Calculated properties

At the rVV10 level, TiSSe (space group P63mc) (on the lattice of SnSSe) shows a lowest optical phonon at the zone centre (negative if imaginary) of -61.74 cm⁻¹. According to HSE06 hybrid DFT, Ba4SSe3 (space group No. 65) (under biaxial strain of -2.4% in the (100) plane) has a computed band gap of 2.77 eV. At the GGA-PBEsol level, La3Zn2Ga (space group No. 65) shows a longitudinal speed of sound in a polycrystal of 3.582 km/s, a transverse speed of sound in a polycrystal of 1.918 km/s and an elastic Debye temperature of 217.4 K. At the GGA-PBEsol level, Co2Ag3 (space group No. 166) shows a computed band gap of 0.00 eV. At the SevenNet-0 (machine-learned potential) level, TiSi4C5 (space group No. 156) shows a lowest optical phonon at the zone centre (negative if imaginary) of 96.74 cm⁻¹. According to HSE06 hybrid DFT, Ba3Sr3P3ICl2 (space group Cm) (-2.4% biaxial strain in the (001) plane) has a volume of 33.7 Å³/atom. According to r2SCAN meta-GGA, Be3PbS3Se (space group No. 156) has a volume of 18.9 Å³/atom. According to PET-OMat-S (machine-learned potential), In3Al3NP5 (space group No. 156) (external pressure of 3 GPa) has a volume of 21.0 Å³/atom.